{"formula": "monoclinic ZrO2", "sg": "P21/c, #14", "case": "Al atom occupying a Zr lattice site, charge 0, spin 1/2, about C1 symmetry, nucleus: Zr with 7 O at 2.05 to 2.32 Å, 2.32 Å from the atom with the most spin", "xc": "hybrid DFT (HSE06)", "remark": "a lower, rearranged state exists; the isotropic part is numerically unsure by about 3 MHz; the isotropic part lacks core polarization", "isotropic ⁹¹Zr hyperfine coupling a [MHz]": 8.63}
{"formula": "HfZrO4", "sg": "Pc", "case": "vacancy of Hf, polar orthorhombic phase, Hf and Zr in alternate (001) planes, charge -1, spin 1/2, about C1 symmetry, nucleus: Zr with 7 O at 1.98 to 2.29 Å, 4.63 Å from the atom with the most spin", "xc": "DD-PBE0 on HSE06 geometries", "remark": "the state is in doubt; the isotropic part is numerically unsure by about 3 MHz; the isotropic part lacks core polarization", "isotropic ⁹¹Zr hyperfine coupling a [MHz]": 0.04}